Calculated properties

When cleavage through a sheet of Cr on Ru sites in the (0001) plane of Ru (P63/mmc) (3.95 Cr per nm² or 1 per 4 primitive cells of the plane, neutral cell, cut between atomic planes 2.13 Å apart) is calculated with r²SCAN+rVV10 on r²SCAN geometries (remark: not checked against measurements; r2SCAN probably overstates the clean faces' magnetism), the W$_{sep}$(with Cr) − W$_{sep}$(pure) per Cr atom for rigid cleavage is -0.33 eV, the maximum traction under rigid separation (estimated at the r2SCAN peak-traction opening) is 40.0 GPa and the peak traction change Δσ$_{max}$/σ$_{max}$,0 relative to the pure crystal (estimated at the r²SCAN peak opening) is -4.8 %.